First-principles data

compound  space group  system  theory  remark  result
GaN (gallium nitride)  -  Nb_Ga center, charge 0, spin 1, about C3v symmetry, nucleus: Nb with 4 N at 2.06 to 2.16 Å, part of the defect and with the most spin  DD-PBE0 on HSE06 geometries  transition-metal guests' couplings missed their lab check; much of the isotropic part may be the PAW potential's error; the PAW potential put a test molecule's isotropic part far off; the orbital term is left out, and may be large  isotropic HFCC of niobium-93 -168 MHz
SiH2I2* → SiHI2* + H* elementary reaction on Si-terminated MnP-type RhSi ((011) facet, axes b < a < c) with an Cl precoverage of 8.8 per nm²  -  1.58 nm² cell  optB88-vdW//rev-vdW-DF2  the same calculation in rev-vdW-DF2 missed its lab check on clean surfaces' barriers; no saddle, and the path may rise further  barrier along the proposed path, relative to the adsorbed reactant 0.51 eV; energy of the highest point on the proposed reaction path with respect to the isolated adsorbed products 1.35 eV
ligand exchange in water (C2H7NO + [Rh(H2O)6]³⁺ ⇌ [Rh(C2H7NO)(H2O)4]³⁺ + 2 H2O)  -  ligand, in any protonation state: ethanolamine  PBE0-D3(BJ)/SMD//B3LYP-D4 with 12 explicit outer waters  the same calculation in ωB97M-V/SMD missed its lab check; the method's mean absolute error on like measurements is 3.3 log units  common logarithm of the equilibrium binding constant at 25 °C 15.1
near-interface S vacancy complexed with 2 H atoms at a-HfO2/monolayer WS2  -  1.5 Å into the monolayer WS2 from interface 1  r²SCAN+rVV10  one site in one model; one charge is only metastable; the same calculation in HSE06 missed its lab check  trap level E_t(-1/-2) measured from E_V of the WS2 monolayer 2.03 eV
Ta2AlC  P63/mmc, no. 194  vacancy-assisted beryllium migration, on Al's site, paired with a vacancy of Al  RPBE on r²SCAN geometries  the same calculation in r2SCAN missed its lab check  activation energy of diffusion at a fixed vacancy concentration 0.72 eV
loss of one H atom from adsorbed CH3CH2I to the Ir(111) surface, leaving CH2CH2I* and H*, at a fluorine precoverage of 11.6 atoms per nm²  -  1.03 nm² cell  r²SCAN+rVV10//rev-vdW-DF2  the same calculation in rev-vdW-DF2 missed its lab check on clean surfaces' barriers; any barrier to entering the layer is left out  transition-state energy relative to the gas-phase reactant -1.79 eV
GaSe-type Ga2SSe bilayer in AbbA BaaB stacking with the layers facing each other through their Se planes, each layer Se-Ga-Ga-S from the interface outward  -  sites lettered from the bottom, anions in capitals  rev-vdW-DF2  not checked against measurements; sensitive to the choice of valence shells  perpendicular distance between facing atomic planes of neighbouring layers 3.264 angstrom
HO2⁻-induced Mo–O scission in MoO2(OH)-OMoO2OH (a cluster mimicking MoO3) in aqueous medium via a pathway that preserves the reagent's O–O bond  -  3 further explicit waters, etchant at 1 mol/L, a path on which the metal first binds the new group  ωB97M-V/C-PCM//B3LYP-D4  this method missed its lab check; the change with temperature is unreliable; the metal has fewer neighbors than in many solids, so may react far more easily than its film; the metal may hold too few waters; ωB97M-V's barriers on metals are below measured ones; forms with a further bridge, which can be much lower, were left out  log10 k (Eyring, per bond, k in s⁻¹, 80 °C, 1 M etchant) 5.1
Si(CH3)3(N(C(CH3)(NCH3))(CH3)) on Ni(111)  -  -  r²SCAN+rVV10//rev-vdW-DF2  the same calculation in rev-vdW-DF2 missed its lab check on binding energies  harmonic free energy of adsorption at 10 Pa and 200 °C -0.17 eV; harmonic free energy of adsorption at 10 Pa and 300 °C 0.19 eV; harmonic free energy of adsorption at 10 Pa and 400 °C 0.54 eV
H_i near the Si3N4/GaN(1-100) interface  -  5.8 Å into the GaN from interface 2, bonded to 1 Ga + 1 N at charge +1, bonded to 3 Ga at charge -1  HISS  one site in one model; the H stays a proton, with its electrons on the stack's own atoms; the same calculation in HSE06 missed its lab check  Hubbard U of the defect level, U_eff, with q = 0 as the middle charge state -1.48 eV
conversion of adsorbed HCOOH to adsorbed CHOH plus adsorbed oxygen on Ru(10-15) covered beforehand by 0.6 p-cymene per nm²  -  1.69 nm² cell, cymene: p-cymene  RPBE//rev-vdW-DF2  not checked against measurements; an adsorbed state may be short-lived; the search may have missed a lower arrangement of the layer  Δ_rE for separately adsorbed species -0.82 eV
AlN (aluminum nitride)  -  nearest-neighbor H_i–Ti_Al pair, charge -1, Cs symmetry, local vibrational mode: the highest of 3, mainly a stretch of Ti-H  HSE06 at r²SCAN's lattice  -  harmonic frequency ω 1854 1/cm
manganese cluster containing 6 atoms, supported on silver(111)  -  unreacted with the surface  r²SCAN+rVV10  this method missed its lab check  E(heaped or upright) − E(flat-lying) 0.16 eV
Hf0.5Zr0.5O2 + 6.25 at.% Lu (cation basis), orthorhombic Pbca, antipolar, with 1.56% of O sites empty to balance the dopant charge  -  clamped to the polar phase's (001) plane at 0% biaxial strain, in its own lowest orientation, one quasi-random Hf15Zr15Lu2O63 cell  r²SCAN+rVV10  -  ECN(Lu) 6.4; average bond distance of Lu to its bonded neighbors 2.220 angstrom; ECN(Hf) 6.8; average bond distance of Hf to its bonded neighbors 2.136 angstrom; ECN(Zr) 6.7; average bond distance of Zr to its bonded neighbors 2.149 angstrom
free-standing 2H-MoSe2 monolayer with an Pd interstitial inside the layer  -  -  HSE06  the same atoms are lower as another defect; the spin is unsure; may be a broken-symmetry spin state; such sites, shapes and spins missed their lab check  N_↑ − N_↓ (q = -2) 0.0 Bohr magnetons
reaction TiCpCl3* → Ti(cyclo[CCHCHCHCH])Cl3* + H* on Al-terminated Al3Ti(110) precovered with 17.1 H per nm²  -  1.4 nm² cell  harmonic transition-state theory on optB88-vdW//rev-vdW-DF2  the same calculation in rev-vdW-DF2 missed its lab check on clean surfaces' barriers; the layer rearranges into a higher form than its reference, and a lower one may exist; the surface itself rearranges; the search may have missed a lower arrangement of the layer; may be too fast, as any rise to the separated fragments isn't counted  200 °C forward rate constant, log10(k/s⁻¹) 1.9; 300 °C forward rate constant, log10(k/s⁻¹) 3.9; 400 °C forward rate constant, log10(k/s⁻¹) 5.3
gas-phase reaction MoO2Br2 + Si(CH3)(OSiH3)3 → MoO2(CH3)Br + SiBr(OSiH3)3  -  second reactant: a molecular model of a methyl; surface modeled: a low-k organosilicate  ωB97X-D3(BJ)  -  ΔS_r(T = 298 K, P = 1 bar) 21.5 J/(mol K)
H at an interstitial site in a-InGaZnO4  -  mean over 10 sites with 2 In around the site, Fermi level at the conduction band minimum, against ½H2  HSE06  a learned potential made the glass; not checked against measurements  ΔE_f for q = -1, considering only hydridic H for q = -1 1.05 eV
clean monoclinic HfO2(-111) surface  -  surface O atom (bonded to 2 Hf, and to C of the adsorbate; 0.1 Å above the adsorbate-free surface's top heavy atom) beside intact adsorbed W(CO)6, coverage 0.76 per nm²  r²SCAN+rVV10  -  smallest bonded O–Hf distance 2.12 angstrom; longest O-Hf bond distance 2.28 angstrom; oxygen–carbon bond distance to the adsorbate 1.33 angstrom
surface step SiH3N(CH3)2* → N(CH3)2* + SiH3* on Si-terminated tetragonal WSi2(112) with a preadsorbed F coverage of 14.5 nm⁻²  -  1.24 nm² cell  harmonic transition-state theory on optB88-vdW//rev-vdW-DF2  the same calculation in rev-vdW-DF2 missed its lab check on clean surfaces' barriers; the layer has a lower arrangement that the search missed; the barrier may be too high, as the path starts above the reactants' lowest state; the surface itself rearranges; the layer rearranges into a higher form than its reference, and a lower one may exist; may include a further rebuilding of the surface; may be too fast, as any rise to the separated fragments isn't counted  common logarithm of the reaction probability per surface collision from the gas phase at 300 °C, layer blocking not included -22.1
the first intermediate in the aqueous cleavage of the Zr-O bond of Zr(OH)F2-OZr(OH)3 (a cluster model of ZrO2) by HF  -  3 further explicit waters, etchant at 1 mol/L, a path on which the metal first binds the new group; at this point: with the bond whole and a new group other than water on the metal  ωB97M-V/SMD//B3LYP-D4  -  Zr-O Wiberg bond order (bond to the leaving group) 0.85; IAO partial charge of the central Zr 1.82 e; IAO charge on the leaving O -0.84 e
the gas-phase insertion Pt(CH3)3Cp + SiF2 → Pt(SiF2CH3)(CH3)2Cp  -  -  ωB97M-V//ωB97X-D3(BJ)  spin-contaminated  Eckart tunneling correction factor for the highest transition state at 100 °C 1; Eckart tunneling correction factor for the highest transition state at 200 °C 1; Eckart tunneling correction factor for the highest transition state at 300 °C 1; Eckart tunneling correction factor for the highest transition state at 400 °C 1
the reaction AlH(CH3)2* → AlH(CH3)* + CH3* on Al/Ni-terminated NiAl(110) precovered with 1.2 iPr-dad per nm²  -  1.64 nm² cell, iPr-dad: 1,4-diisopropyl-1,4-diazabutadiene  rev-vdW-DF2  this method missed its lab check on clean surfaces' barriers  activation energy from the adsorbed reactant 0.55 eV; E_a,rev (from separately adsorbed products) 0.19 eV; transition-state energy relative to the gas-phase reactant -1.29 eV
protonolysis reaction HfF4(g) + PH3(g) → Hf(PH2)F3(g) + HF(g)  -  -  CCSD(T)//ωB97X-D3(BJ)  the same calculation in ωB97M-V missed its lab check on transition metals' reaction enthalpies  ΔH_r(T = 298 K) 164.2 kJ mol⁻¹